Simulation summary

crystal	space group	method	result
Rb3LaSc2Se6	No. 12	r²SCAN + SOC	valence spin splitting 0.00 meV; valence spin splitting coefficient α 0.00 eV Å; conduction spin splitting 0.00 meV; conduction spin splitting coefficient α 0.00 eV Å
Sc2Hf2Sn2C	No. 139	r2SCAN	formation energy -0.7 eV/atom
RbGdMgTe3	No. 63	r²SCAN+rVV10	electron effective mass 25.00 m_e
K2LiZnF6	No. 225	r2SCAN	mean Bader charge (K) 0.90 e; mean Bader charge (Li) 0.92 e; mean Bader charge (Zn) 1.69 e; mean Bader charge (F) -0.73 e
CaZnCo2F8	No. 65	r²SCAN+U	formation energy -2.9 eV/atom
CuAmSe2	No. 156	r2SCAN	states at Fermi level with spin-orbit coupling 0.72 per eV per atom
Ca7Rh2Au2	No. 44	r2SCAN	nearest neighbours (Ca–Rh) 2.87 Å; nearest neighbours (Ca–Au) 3.01 Å
ScTi2Se4	No. 12	r2SCAN	nearest neighbours (Ti–Se) 2.56 Å; nearest neighbours (Sc–Se) 2.69 Å